Simulation summary

gaseous SnH3(OH), name: trihydrido(hydroxo)tin by binary-encounter-Bethe (BEB) theory on Hartree-Fock orbitals with an ωB97M-V threshold (remark: this method missed its lab check) => peak total electron-impact ionisation cross-section 6.61 Å²
reaction Mo((CH3)3CN)2(N(CH3)2)2* → Mo((CH3)3CN)2(N(CH3)2)* + N(CH3)2* on Si-terminated tetragonal MoSi2(112) precovered with 4.8 Cl per nm², supercell area of 1.65 nm² by rev-vdW-DF2 (remark: this method missed its lab check on clean surfaces' barriers; the surface itself rearranges; the layer rearranges into a higher form than its reference, and a lower one may exist; any barrier to entering the layer is left out) => apparent activation energy relative to the gas-phase reactant -0.49 eV
Ga–O bond cleavage in Ga(OH)F(H2O)-OGa(OH)2(H2O) (a cluster model of Ga2O3) by H3PO4 in aqueous solution, with 3 extra explicit water molecules and 1 M etchant, route where the new group first attaches to the metal by PBE0-D3(BJ)/SMD//B3LYP-D4 (remark: this method missed its lab check; the change with temperature is unreliable; the metal has fewer neighbors than in many solids, so may react far more easily than its film; the metal may hold too few waters; ωB97M-V's barriers on metals are below measured ones; forms with a further bridge, which can be much lower, were left out) => base-10 logarithm of the per-bond Eyring rate in s⁻¹ at 80 °C and an etchant concentration of 1 mol L⁻¹ 5.6, base-10 logarithm of the per-bond Eyring rate in s⁻¹ at 160 °C and an etchant concentration of 1 mol L⁻¹ 6.9
dissociation of adsorbed SiH2Cl2 into adsorbed SiH2Cl and adsorbed Cl on Ni-terminated δ-Ni2Si(100), axes ordered b < a < c, at a PF3 precoverage of 2.9 nm⁻², supercell area of 1.05 nm² by rev-vdW-DF2 (remark: the layer rearranges into a higher form than its reference, and a lower one may exist; the barrier may be too low, as DFT didn't follow the whole path) => Si–Cl distance in the transition state, breaking bond 3.33 angstrom, magnitude of the TS imaginary frequency with the slab atoms held fixed 61 cm-1, total net Bader charge of the adsorbed species in the TS geometry -0.17 e, zero-point vibrational energy correction to the forward reaction barrier -0.03 eV
HfH(NH2)F on the mixed hafnium/nitrogen-terminated HfN (100) surface by rev-vdW-DF2 => nearest surface N distance from adsorbate Hf 2.07 angstrom, shortest Hf-Hf bond length at the adsorbate/surface interface 3.02 angstrom, nearest surface Hf distance from adsorbate F 2.27 angstrom, nearest surface Hf distance from adsorbate H 2.00 angstrom, nearest surface Hf distance from adsorbate N 2.34 angstrom, Hf-F bond length of the adsorbed species 2.07 angstrom
ferroelectric orthorhombic HfO2, Hf-site W, charge 0, spin 1, about C1 symmetry, nucleus: O with 1 W at 2.10 Å and 3 Hf at 2.15 to 2.25 Å, 2.1 Å from the atom with the most spin by DD-PBE0 on HSE06 geometries (remark: the electron may be partly the host's own) => a_iso(¹⁷O) 1.03 MHz, anisotropic ¹⁷O hyperfine coupling constant b (A∥ = a + 2b) 2.00 MHz, nuclear quadrupole coupling constant of ¹⁷O 1.64 MHz, integrated spin magnetization in the atom's Voronoi volume 0.063 electrons
β-phase Si3N4(0001) functionalized with 6.0 NH2 nm⁻² and 6.0 NH nm⁻², recoil ejection of N from the surface, kick along the outward normal to the N atom, which has 3 N-Si bonds to the surface and lies 2.10 Å below the highest atom, 1.50 nm² cell at 0 K, one trajectory after a recoil of 13.11 eV, the departing fragment being the kicked atoms with any ligands that hung on them, less any that have broken away by r²SCAN molecular dynamics => magnetic moment within the departing fragment's atomic spheres at 4.08 fs 0.00 μ_B, magnetic moment within the departing fragment's atomic spheres at 8.67 fs 0.00 μ_B, magnetic moment within the departing fragment's atomic spheres at 13.68 fs 0.00 μ_B, magnetic moment within the departing fragment's atomic spheres at 23.83 fs 1.12 μ_B, magnetic moment within the departing fragment's atomic spheres at 38.83 fs 1.35 μ_B, magnetic moment within the departing fragment's atomic spheres at 67.33 fs 1.47 μ_B
diamond-cubic Ge (space group Fd-3m), substitutional Al adjacent to substitutional As, at the measured lattice, charge 0, C3v symmetry, local vibrational mode: the 2nd highest of 2, mainly a stretch of As-Al by r2SCAN meta-GGA => ω_harm 347 cm-1, harmonic wavenumber for a supercell of 64 lattice sites with single-k-point sampling 347 cm-1
Al3Sc (space group Pm-3m), randomly placed Hf atoms on Sc sites, 12.0 per 100 lattice sites, or 48% of the Sc sites by DFT (PBEsol) => N(E_F) 0.31 states/(eV atom)
m-ZrO2, O-site F adjacent to Zr-site Y, charge -1, spin 1/2, on the O site with 3 Zr at a mean 2.09 Å, about C1 symmetry, nucleus: Zr with 7 O at 2.08 to 2.26 Å, 3.24 Å from the atom with the most spin by HSE06 hybrid DFT (remark: hardly checked against measurements for such a metal; much of the isotropic part may be the PAW potential's error; the isotropic part is numerically unsure by about 3 MHz; the orbital term is left out, and may be large; the isotropic part lacks core polarization) => A(⁹¹Zr) principal value (smallest in magnitude) 17.7 MHz, intermediate-magnitude principal value of the ⁹¹Zr hyperfine tensor 35.3 MHz, ⁹¹Zr principal hyperfine coupling constant of largest magnitude 39.7 MHz
Zn at the Cu(111)/Ta-terminated rock-salt TaN(111) coincidence interface, solute coverage 1 atom per 0.72 nm², 13:9 coincidence cell, 13.9° rotation, TaN strained -2.3% and -2.3% by RPBE (remark: the same calculation in r2SCAN missed its lab check; an idealized interface, with no sites tried inside the TaN; the partner has distorted; the conductor would break within itself first) => change in Griffith work of interfacial separation per solute atom (Rice-Wang, negative if embrittling), solute on the TaN fracture surface -0.25 eV
(110)-oriented molybdenum with 4.8 × 10¹⁴ chlorine atoms/cm² added to its bare surface, recoil ejection of Mo from the surface, Mo kicked along the outward surface normal with 9.989 eV, bonded by 10 Mo-Mo and 2 Mo-Cl bonds, 1.82 Å beneath the topmost atom, 0.84 nm² supercell, T = 0 K, single trajectory by r²SCAN molecular dynamics => normal component of the Mo kinetic energy after 143.76 fs 0.79 eV, normal component of the Mo kinetic energy after 192.88 fs 0.43 eV, normal component of the Mo kinetic energy after 255.4 fs 0.24 eV
Ga_As near the Al2O3/As-terminated GaAs(001) interface, 3.4 Å into the GaAs from interface 2, the lower As-terminated (001) face of GaAs against Al2O3, at a site bonded to 4 Ga by TASK (remark: one site in one model; not converged with the cell's size; the same calculation in HSE06 missed its lab check) => U_eff (q = -1) 0.39 eV
ordered Hf0.5Zr0.5O2 (space group Pc), O-site C adjacent to O-site C, polar orthorhombic phase, Hf and Zr in alternate (001) planes, charge +1, spin 1/2, on the O site with 2 Hf and 2 Zr at a mean 2.19 Å and the O site with 2 Hf and 2 Zr at a mean 2.19 Å, about C1 symmetry, nucleus: O with 2 Hf at 2.05 to 2.12 Å and 1 Zr at 2.06 Å, 2.71 Å from the atom with the most spin by HSE06 hybrid DFT (remark: this charge is never the stable one) => ¹⁷O HFC principal value A_ii (lowest in magnitude) -4.19 MHz, ¹⁷O principal hyperfine coupling constant (middle by magnitude) -4.62 MHz, principal component of A(¹⁷O) with the largest absolute value -16.4 MHz, core-polarization contribution to the ¹⁷O isotropic hyperfine coupling constant 2.74 MHz
diamond (C), substitutional B adjacent to substitutional Ge, charge 0, spin 1/2, about C3v symmetry, nucleus: C with 4 C at 1.52 to 1.56 Å, 4.23 Å from the atom with the most spin, mean of 3 alike by r²SCAN on HSE06 geometries => integrated spin magnetization in the atom's Voronoi volume 0.018 electrons
gallium zinc oxide (amorphous, 5 Ga per 1 Zn), Zn atom (bonded to 4 O; 2.93 Å from the defect) at an O vacancy holding two H (charge 0; as two H on metals; the missing O was bonded to 3 Ga; nearest metals Ga at 1.8 Å, Ga at 2.1 Å, Ga at 2.2 Å, Ga at 3.1 Å and Zn at 3.4 Å) by r2SCAN meta-GGA (remark: such values missed their lab check; a learned potential made the glass) => QCC C_Q for Zn-67 -17.3 MHz, quadrupolar asymmetry parameter η_Q 0.72